HSE06 gives MgLa2SiO6 (space group R-3) a theoretical lowest direct bandgap of 5.778 eV.
HSE06 predicts that Hf2RuPdP2 (space group P-4m2) (remark: doubtful) has a me* of 0.29 m0.
LDA (VWN) predicts that L12 Fe3Ga (uniaxial strain ∥ [111]: -1.5%) has a density of states within about 0.2 eV of the Fermi energy of 0.664 states/eV per atom, an average band velocity magnitude at EF of 2.556 10⁵ m/s, a spin polarization ratio near the Fermi energy of 4.74 % and a largest local spin magnetic moment μ_spin of 2.247 μB. In experiments on unstrained Fe3Ga (Fm-3m), the ordered moment is 1.5 μB (for Fe, 298 K, site A).
ωB97X gives Rb2Ag2HfTe4 (space group C2/m) (+1% biaxial strain in the (001) plane) a theoretical VBM–CBM gap of 4.9 eV.